compound; space group; system; theory; remark; result; experiment
Si: silicon with 3 C, 1 O and 1 H added, in charge state −1, structure 099a56; -; -; our DFT code (PBEsol); -; relative energy (starting structure = 0) -1.06 eV; -
BiNiY; P4/nmm, #129; -; r2SCAN+rVV10; -; mean atomic volume 22.0 Å³ per atom; -
CsRbH2; Fm-3m; -; r2SCAN+rVV10; -; E_f -0.26 eV per atom; -
Cu₂CsS₂; I4/mmm, #139; -; DFT (PBE); -; computed band gap 0.00 eV; -
Cu₂GeI₄; C2/m, #12; -; optB86b-vdW; -; E_f -0.21 eV per atom; -
Th₂AuN₂H(0001) surface; R3m, #160; -; r2SCAN+rVV10; -; E_surf 0.40 J/m2; -
BaLi₂I₄; I422, #97; -; r2SCAN+rVV10; -; total magnetic moment per atom 0.00 μB/atom; -
BiICl2; P21/m; -; hybrid DFT (HSE06); -; computed smallest direct gap 2.58 eV; -
AlTlSiS₄; I222, #23; -; hybrid DFT (HSE06); -; computed band gap 4.38 eV; -
HfO2: monoclinic HfO2 with 1 Mg and 1 O added, in charge state +2, structure 459513; -; -; our DFT code (PBEsol); -; relative energy (starting structure = 0) 0.48 eV; -
ScMgCu₃Se₄; P4̄3m, #215; -; DFT (r2SCAN); -; E_f -0.86 eV per atom; -
ScHoCF₂; P3m1, #156; -; DFT (r2SCAN); -; "weighted surface energy γ̄ (Wulff shape) 0.52 J/m2; area fraction of the dominant facet family in the Wulff shape 64 %; equilibrium morphology flatness 3.75; elongation of the equilibrium morphology 1; sphericity of the Wulff shape 0.65; formation energy ΔEf for a 5 nm crystallite -2.606 eV per atom"; -
LiRb₂AsO₄; Cmc2₁, #36; -; DFT (r2SCAN); -; computed band gap 4.58 eV; -
LiB; P63/mmc; (10-10) surface; DFT (PBE); -; E_surf 0.62 J/m2; -
BiLa(100) surface; Fm3̄m, #225; -; r2SCAN+rVV10; -; vacuum work function 3.83 eV; -
AuLaSi(101̄3) surface; P6₃/mmc, #194; -; DFT (PBE); -; E_surf 1.04 J/m2; -
Re₄HfCe; P3̄m1, #164; -; DFT (PBE); -; total magnetic moment per atom 0.00 μB/atom; -
V₄Lu₃PbO₁₆; I4̄, #82; gap: HSE06, wavelength: 589, thickness: 500; an independent-particle absorption spectrum (r2SCAN, shifted to HSE06's gap); -; "computed absorption onset relative to the band gap 0.02 eV; index of refraction at 589 nm 2.28; birefringence Δn at 589 nm 0.166"; -
ZnHfS3; Pnma; -; hybrid DFT (HSE06); -; computed band gap 2.66 eV; -
Mg₂CaAs₂; P3̄m1, #164; -; r2SCAN+rVV10; -; "ρ_calc 3.45 g/cm³; E_hull (compound itself excluded from the hull) -112 meV atom⁻¹; E_coh 3.53 eV per atom"; density 3.4 g/cm³ (Al2CaSi2 type, X-ray density)
Al₂Pt₂Ba; I4/mmm, #139; -; DFT (r2SCAN); -; E_f -1.00 eV per atom; -
⅓ CN + ⅓ F + ⅓ P on the C face of 3C-SiC(111) at +2.5% strain; -; -; DFT (PBEsol); counted from the hydrogen-terminated face; induced surface stress Δσs -4.88 N/m; -
SiB₃CP₃(112̄0) surface; P3m1, #156; -; DFT (r2SCAN); -; E_vac − E_VBM 5.20 eV; -
Ga-doped Si with a doping level of 10^20 cm⁻³ and a growth temperature of 800 °C; -; -; VASP (PBEsol with hybrid band edges); -; "log₁₀(p/cm⁻³) 20.00; log₁₀(compensating charge density/cm⁻³) 17.06; dopant supersaturation 0.345 eV"; -